compound & symmetry & system & method & remark & calculated energy band gap [eV] & experiment \\
\hline
SnC & P42/mnm & - & DFT-HSE06 & - & 1.86 & - \\
Si3C & R3m & - & HSE03 & - & 0.00 & - \\
Be₃CdTe₄ & Cm & - & DFT (LDA) & - & 1.64 & - \\
CsCl-type cobalt monosilicide & Pm-3m & biaxially strained by -2.25% in the (001) plane, cell otherwise fixed & DFT-PBEsol & - & 0.00 & - \\
NiAs-type niobium monosulfide & P6₃/mmc & biaxially strained by +3% in the (10-10) plane, cell otherwise fixed & DFT-HSE06 & - & 0.00 & - \\
CdPb3S4 & R3m & at 0.5 GPa & DFT-r2SCAN & - & 1.12 & - \\
Ta₃Mo₅ & Im-3m & same cell size and shape as V₃Mo₅ & optB88-vdW & - & 0.00 & - \\
Be₂PN₃ & Cmc2₁ & under an applied pressure of 10 GPa & DD-RSH-CAM & - & 7.46 & - \\
Al₂Se₂Te & I4₁md & -4.5% uniaxial strain parallel to [100] & DFT-HSE06 & - & 3.13 & - \\
CdBe₃S₃Se & Pmm2 & - & DD-RSH-CAM & - & 4.12 & - \\
ScPt₂In & P6₃/mmc & - & WC & - & 0.00 & - \\
BaTiN₂ & P4/nmm & - & TASK & - & 1.23 & - \\
MoVSe₄ & P-6m2 & - & HSE06+D3(BJ) & - & 0.40 & - \\
hafnium diselenide & R-3m & ε_biax = +1.5% in the (0001) plane & HSE06+D3 & doubtful: two programs disagree under rev-vdW-DF2 & 1.27 & unstrained HfSe2 (1T): band gap = 1.1 eV (indirect) \\
B2AsSb & P-4m2 & +4.5% shear strain between [100] and [001] & DFT-HSE06 & - & 1.21 & - \\
CaLaAg₄ & Imm2 & - & DFT-HSE06 & - & 0.00 & - \\
ordered In₀.₅Ga₀.₅S & C2/c & - & GW (G0W0 from r²SCAN) & - & 1.04 & - \\
α-V2O5 & Pmmn & +1.5% biaxial strain in the (100) plane & PBEsol0 & - & 4.23 & unstrained V2O5 (Pmmn): band gap = 2.2 eV (indirect) \\
Ti₂NbGe₂Si₄ & C222 & - & HSEsol & - & 0.00 & - \\
CoPdSi & F-43m & - & DFT-HSE06 & - & 0.00 & - \\
Ti₃Zn₂CuGa₆ & C2/m & - & DFT-HSE06 & - & 0.00 & - \\
Y4PNS2 & P2/m & - & DFT-HSE06 & - & 0.00 & - \\
Ge2Bi2Te5 & R3m & - & DFT-HSE06 & - & 0.45 & - \\
MgLaNO & P4/mmm & - & HSE12s & - & 1.30 & - \\
Na₂HfWO₆ & R-3 & - & DFT-HSE06 & - & 3.89 & - \\
ScSnIO₆ & P312 & - & HISS & - & 2.63 & - \\
cobalt monoboride & P6₃/mmc & - & revTPSS & - & 0.00 & CoB (Pnma): band gap = 0 eV (a metal, no gap) \\
NbNi₄Ga & P-1 & - & DFT-HSE06 & doubtful: it relaxed to a cell whose proportions differ from the given one's by over 8% & 0.00 & - \\
Mg2C3 & C2/m & +1.2% uniaxial strain along [001] & MN15-L & - & 1.83 & - \\
palladium tetrafluoride & I4₁md & - & MN12-SX & - & 3.80 & - \\
Ba₃SrNb₂O₉ & P-3m1 & biaxially strained by -4.5% in the (10-10) plane, cell otherwise fixed & DFT (LDA) & - & 2.97 & - \\
LiNbO3-type zinc metatitanate & - & ε_biax = -3% in the (0001) plane & DD-r²SCANH & - & 4.92 & unstrained ZnTiO3 (R-3): band gap = 3.1 eV \\